r2SCAN meta-GGA run on 2H-molybdenum disulphide, (Ta_Mo + V_S) complex, 2H structure, lattice parameters fixed at measured values, net charge -1 (remark: such values missed their lab check, which had only other elements) finished: initial-state Mo 3d core-level binding-energy shift relative to the perfect crystal, averaged over 2 atoms 2.5 Å from the defect center = -0.61 eV, initial-state S 2p core-level binding-energy shift relative to the perfect crystal, averaged over 2 atoms 2.5 Å from the defect center = -0.65 eV, initial-state S 2p core-level binding energy shift relative to the pristine crystal for an atom 2.6 Å from the defect center = -0.79 eV, initial-state S 2p core-level binding-energy shift relative to the perfect crystal, averaged over 2 atoms 3.3 Å from the defect center = -0.40 eV, initial-state Mo 3d core-level binding-energy shift relative to the perfect crystal, averaged over 2 atoms 3.4 Å from the defect center = -0.45 eV, initial-state S 2p core-level binding-energy shift relative to the perfect crystal, averaged over 2 atoms 3.4 Å from the defect center = -0.61 eV
HISS run on monoclinic zirconium dioxide, As_O, on O bonded to 3 Zr at 2.09 Å on average, magnetization 1 μB per cell at charge +6 and 0 μB per cell at charge +5, not the lowest-energy form at charge +5 (remark: it has rearranged away from the named sites; one charge is never the lowest (negative U); an unsure charge correction; the host also self-traps holes; such values missed their lab check) finished: classical (Franck-Condon) emission energy for radiative hole capture at charge +5 = 0.10 eV, vertical photoionization energy for hole emission from charge state +6 = 3.29 eV
r2SCAN molecular dynamics run on Mo(110), with half a layer of O in threefold hollows (2×1), one impact of a neutral 35 eV Ar atom, incident along the normal, on a line that passes 0.97 Å from Mo 0.1 Å below the top and 1.70 Å from Mo at the top, slab at 0 K, depths below the host's highest atom, negative above it (remark: one trajectory, not a mean) finished: increase in potential energy at t = 136.6 fs = 19.44 eV, increase in potential energy at t = 346.6 fs = 11.06 eV
PBE0-D3(BJ)//ωB97X-D3(BJ) run on gaseous Cu(acac)(thf), name: (acetylacetonato)(tetrahydrofuran)copper (remark: not checked against measurements; the ion is at best metastable) finished: VDE (anion optimizes to a loose complex of fragments) = 1.09 eV
r2SCAN meta-GGA run on C on Si's site near the interface of SiO2 on 4H-SiC(1-100), 1.3 Å into the 4H-SiC from interface 2, at a site bonded to 3 C + 1 O (remark: one site in one model; the same calculation in HSE06 missed its lab check) finished: U_eff = E(q+1) + E(q−1) − 2E(q) at q = 0 = 3.86 eV, U_eff = E(q+1) + E(q−1) − 2E(q) at q = -1 = -0.28 eV
ωB97M-V//ωB97X-D3(BJ) run on gas-phase dissociative ionization e⁻ + MnCp(C2H4)(CO)2 → MnCp(C2H4)(CO) + CO⁺ + 2 e⁻ (remark: not checked against measurements; the double hybrid and the other functionals disagree; a ground state's spin is unsure) finished: 0 K thermochemical threshold energy = 15.51 eV
r2SCAN meta-GGA run on Ru in P63/mmc, cleavage through a sheet of Ag on Ru sites in the (0001) plane, 3.95 Ag per nm² or 1 per 4 primitive cells of the plane, neutral cell, cut between atomic planes 2.13 Å apart finished: traction at a rigid opening displacement of 0.25 Å = 27.8 GPa, traction at a rigid opening displacement of 0.45 Å = 33.2 GPa, traction at a rigid opening displacement of 0.53 Å = 33.5 GPa, traction at a rigid opening displacement of 0.65 Å = 32.8 GPa, traction at a rigid opening displacement of 0.9 Å = 28.7 GPa, traction at a rigid opening displacement of 1.4 Å = 17.8 GPa
HSE06 on r2SCAN geometries run on a-GaZnO (Ga:Zn = 1:1), O atom (bonded to 1 Ga and 3 Zn; 3.24 Å from the defect) at an O vacancy holding one H (charge +1; as H on metal; the missing O was bonded to 2 Ga and 1 Zn; nearest metals Ga at 1.6 Å, Ga at 2.0 Å, Zn at 2.5 Å, Zn at 3.1 Å and Zn at 3.3 Å) (remark: such values missed their lab check; a learned potential made the glass) finished: nuclear quadrupole coupling constant C_Q of ¹⁷O = -4.07 MHz
harmonic transition-state theory on rev-vdW-DF2 run on surface Al(CH3)3 splitting into Al(CH3)2 and CH3, all adsorbed, on Al/Ni-terminated NiAl(110) precovered with 3.2 PF3 per nm², 0.94 nm² of surface per periodic cell (remark: this method missed its lab check on clean surfaces' barriers; it may split as it lands) finished: log10 of the rate constant of the forward reaction in s⁻¹ at 200 °C = 11.8, log10 of the rate constant of the forward reaction in s⁻¹ at 300 °C = 11.9, log10 of the rate constant of the forward reaction in s⁻¹ at 400 °C = 12.0
HSE06 on r2SCAN+rVV10 geometries run on a parallel bilayer of GaSe in AbbA BccB stacking, under a vertical pressure of 2 GPa, sites lettered from the bottom, anions in capitals (remark: not checked against measurements) finished: energy of the top of the valence band measured from the vacuum level on the upper side, at 0.14 of the distance from Γ to K = -5.829 eV, VBM weight on layer 1 from the bottom = 49 %, VBM weight on layer 2 from the bottom = 51 %, CBM energy at the Γ point referenced to the top-surface vacuum level = -3.526 eV, CBM weight on layer 1 from the bottom = 50 %, CBM weight on layer 2 from the bottom = 50 %
one-shot HSE06 on r2SCAN+rVV10 orbitals and geometries run on a free-standing (001) film of 6 cation layers cut from tetragonal (P42/nmc) HfO2, indexed on a 3.6 × 3.6 × 5.2 Å cell, with 2 H2O taken up on each face per 25 Å² cell (remark: not checked against measurements; the film left that phase as it relaxed, and what it became depends on the search) finished: surface excess energy per unit area relative to the parent crystal and gaseous H2O at 0 K, averaged over both sides = -0.446 J/m^2, energy with respect to the bulk monoclinic (P21/c) phase and isolated H2O at 0 K = 37.4 meV per cation
r2SCAN on HSE06 geometries run on zinc-blende gallium(III) phosphide, Ga_P, charge -1, spin 1/2, about Cs symmetry, nucleus: Ga with 1 Ga at 2.35 Å and 3 P at 2.37 to 2.38 Å, 2.35 Å from the atom with the most spin finished: Voronoi spin population of the atom = 0.004 electrons
r2SCAN+rVV10 run on PH3/fluorinated MgO(111), 13.1 nm⁻² bridging F, adsorbed without dissociation, 1.09/nm² finished: net charge of the adsorbed species by Bader partitioning = 0.01 e, vacuum level shift ΔE_vac due to adsorption = -0.06 eV
RPBE//rev-vdW-DF2 run on CH3CHCH2 adsorbed on the Pt (111) facet (remark: the same calculation in rev-vdW-DF2 missed its lab check) finished: adsorption energy ΔE_ads (exothermic negative) = -0.51 eV, formation energy referenced to gas-phase CH4 and H2 = 2.53 eV
HSE06 hybrid DFT run on zinc-blende gallium(III) arsenide, (Ga_As + Te_As) complex, charge 0, spin 1/2, about Cs symmetry, nucleus: As with 4 Ga at 2.45 to 2.46 Å, 4.1 Å from the atom with the most spin, mean of 2 alike finished: CQ(⁷⁵As) = 10.8 MHz, ηQ = 0.52, Voronoi spin population of the atom = 0.038 electrons, s-orbital spin population in the atom's PAW sphere = 0.002 electrons, Np↑ − Np↓ in the atom's PAW sphere = 0.018 electrons, d-projected spin magnetization within the atom's PAW sphere = 0.001 electrons
HSE06 hybrid DFT run on N on O's site near the interface of amorphous Al2O3 on amorphous In3GaZn2O8, 6.9 Å into the amorphous In3GaZn2O8 from interface 1, at a site bonded to 1 Ga + 1 In + 2 Zn (remark: one site in one model; includes a wider rearrangement of the stack; not converged with the cell's size; its depth differs with its charge; this method missed its lab check) finished: U_eff = E(q+1) + E(q−1) − 2E(q) at q = +4 = -0.05 eV, U_eff = E(q+1) + E(q−1) − 2E(q) at q = +3 = 0.26 eV
CCSD(T)//ωB97X-D3(BJ) run on bimolecular gas-phase exchange SiHCl2CH3 + Al(CH3)3 → SiCl2(CH3)2 + AlH(CH3)2 (remark: not checked against measurements) finished: enthalpy change of the reaction at 298 K = -13.1 kJ mol⁻¹
RPBE on r2SCAN geometries run on niobium monocarbide in Fm-3m, Os diffusion via vacancies, C-site substitutional–vacancy pair, vacancy also on the C site (remark: not checked against measurements; the ideal crystal is unstable in this method) finished: vacancy–solute binding energy, positive for attraction = 0.03 eV
r2SCAN+rVV10 run on short-circuited Ag(001)/PbTiO3(001)/Ag(001) capacitor with a tetragonal P4mm film, 16 cation layers, TiO2-terminated bottom and PbO-terminated top, fcc Ag strained to match the film, abrupt interfaces, single domain, polarization up after spontaneous reversal from down (remark: not checked against measurements) finished: avg. out-of-plane polar cation–anion offset (bulk) = 0.41 Å
PBEsol on HSE06 geometries run on HfZrO4 in Pc, Al on Hf's site next to Ga on Hf's site, polar orthorhombic phase, Hf and Zr in alternate (001) planes, charge -1, spin 1/2, about C1 symmetry, nucleus: Hf with 7 O at 2.05 to 2.30 Å, 3.59 Å from the atom with the most spin (remark: this charge is never the stable one) finished: Voronoi spin population of the atom = 0.002 electrons
PBEsol with a finer k-mesh on r2SCAN+rVV10 geometries run on ferroelectric orthorhombic (Pca2_1) Hf0.5Zr0.5O2(001) sandwiched between short-circuited Si-terminated CoSi2(001) electrodes, 8 cation planes thick, ordered alloy, fluorite-type CoSi2 strained to fit the film, abrupt single-domain model, polarization counted from cubic fluorite, with 1/2 H added for each outermost cation at its top interface, polarized away from the top interface (remark: the same calculation in HSE06 missed its lab check; the electrode is strained by up to 5.1%) finished: Schottky barrier for electrons ΦBn (P away from the contact) = 1.12 eV, n-type Schottky barrier with polarisation pointing towards the interface = 1.29 eV, Φp (P pointing away from the interface) = 2.89 eV, p-type Schottky barrier with polarisation pointing towards the interface = 2.73 eV
r2SCAN meta-GGA run on O vacancy with one H inside, in amorphous InWO (cation ratio In:W = 5:1), charge state +1, H bonded to In (1.83 Å) and W (2.25 Å), closest O 2.55 Å away from H (remark: a learned potential made the glass; this method's wavenumbers just missed their lab check) finished: wavenumber of the stiffest harmonic H mode = 1434 cm-1, Bader net charge on hydrogen = -0.45 e
CCSD(T)//ωB97X-D3(BJ) run on the gas-phase dissociative ionization e⁻ + ReCl5 → ReCl4⁺ + Cl + 2 e⁻ (remark: not checked against measurements) finished: 0 K thermochemical threshold energy = 10.89 eV
r2SCAN meta-GGA run on beta-gallium(III) oxide in C2/m, Au_Ga, Ga site in a shell of 6 O, mean radius 2.00 Å, charge states -1 and -2 with net moments of 1 μB and 0 μB respectively (remark: it has rearranged away from the named sites; the host also self-traps holes; such energies were too low in their lab check) finished: classical (Franck-Condon) emission energy for radiative hole capture at charge -2 = 1.25 eV
r2SCAN+rVV10 run on ZnSnO3 in the amorphous state, reaction Zn-O + H2 → Zn-H + H-O of one molecule with one Zn-O bond, for one 2.07 Å Zn–O bond chosen for a low-energy transition state, attacked Zn bonded to 4 O, leaving O bonded to 3 Zn and 1 Sn at 97°, 111° and 125° to that bond (remark: a learned potential made the glass; other bonds change too; includes a lasting rearrangement of the glass) finished: ZPE correction to the energy of the reactant complex (relative to the isolated molecule and pristine glass) = 0.16 eV
GGA-PBEsol run on Ti at the coincidence boundary between Ru (0001) and WC-prototype TaN (0001) terminated by N, interfacial solute density of one atom per 1.01 nm², 16:13 surface cells in coincidence at 13.9°, TaN side strained by 2.2% and 2.2% (remark: the same calculation in r2SCAN missed its lab check; an idealized interface, with no sites tried inside the TaN; the fracture surfaces are metastable) finished: Rice-Wang ΔW_sep per solute, solute retained on the cleaved TaN surface (< 0 embrittling) = -0.64 eV
r2SCAN meta-GGA run on 4H-silicon carbide, (Si_C + H_i) complex, cubic-like C lattice site (k), N↑ − N↓ = 0 at charge +1 and 1 at charge 0 (moments in μB), local-minimum but not lowest-energy structure at charge 0 (remark: one charge is never the lowest (negative U); such values missed their lab check) finished: full width at half maximum of the emission band at 0 K for hole capture at charge 0 = 0.56 eV
r2SCAN+rVV10 run on Na2Si2O5 in the amorphous state, one triplet O2 molecule, most stable site in a single supercell, center 2.32 Å from the nearest unperturbed host atom, shortest guest–host distance d(O–Na) = 2.45 Å, static (remark: a learned potential made the glass; the search can miss sites where the gas takes an electron or reacts) finished: net Bader charge on the molecule = -0.08 e, ratio of the molecule's spin magnetic moment to its gas-phase value = 0.97, length of the intramolecular bond (r_intra) = 1.226 Å, largest single-atom displacement of the glass network = 0.36 Å, strain energy stored in the glass = 0.11 eV
HSE06 hybrid DFT run on an O vacancy near the interface of SiO2 on Si(111), 2.2 Å into the amorphous SiO2 from interface 2, at a site bonded to 2 Si (remark: one site in one model; the carrier is trapped on other atoms nearby; its rebonding leaves an atom further out short of a bond) finished: Hirshfeld spin population of the most spin-polarized atom, Si, charge state +1 = 0.54 μ_B
r2SCAN-D4//ωB97X-D3(BJ) run on abstraction In(CH3)3(g) + CF3(g) → In(CH2)(CH3)2(g) + CHF3(g) finished: enthalpy change of the reaction at 298 K = -18.9 kJ mol⁻¹
binary-encounter-Bethe (BEB) theory on G0W0 levels//ωB97X-D3(BJ) run on gaseous SeO3, name: selenium trioxide (remark: not checked against measurements) finished: 200 eV total electron ionisation (EI) cross-section = 6.31 Å², 500 eV total electron ionisation (EI) cross-section = 3.95 Å², 1000 eV total electron ionisation (EI) cross-section = 2.45 Å²
r2SCAN on HSE06 geometries run on α-aluminum oxide in R-3c, (C_Al + Y_Al) complex, charge 0, spin 1/2, about C1 symmetry, nucleus: Al with 6 O at 1.78 to 2.18 Å, 3.16 Å from the atom with the most spin, mean of 2 alike (remark: the isotropic part lacks core polarization) finished: ²⁷Al Fermi contact coupling A_iso = 16.0 MHz, ²⁷Al anisotropic hyperfine constant b (A∥ = a + 2b) = 1.40 MHz